Computed values

K2MgSiTe4 (space group #121) | r²SCAN+rVV10 | Te 5p-band center vs. VBM (occupied states): -1.56 eV
Ba2Cu2NpS5 (space group #12) | r2SCAN | Np 5f-band center vs. VBM (occupied states): -1.05 eV | n(S 3p) per atom summed over filled states: 5.0 | S 3p-band center vs. VBM (occupied states): -2.99 eV